Calculated properties

We ran SCAN on tetragonal Mg1 N1 O1 Sc1 (P4/mmm) (+2.4% uniaxial strain along [001]) and found that its calculated smallest valence-to-conduction band gap at the same k-point is 1.234 eV.
We ran LDA on rhombohedral Cd1 Mg1 S1 Te1 (R3m) and found that its calculated bandgap is 0.73 eV.
We ran HSE06 on TaRh2Al3 (P4/mmm) and found that its near-Fermi-level density of states (DOS, window half-width ≈ 0.4 eV) is 0.261 states/eV per atom and its frequency of the highest optical mode at Γ in the computed cell is 414.3 cm-1.
We ran LDA on orthorhombic S8 Sn1 V2 W1 (Pmm2) and found that its net magnetization is 0.07 μB per atom.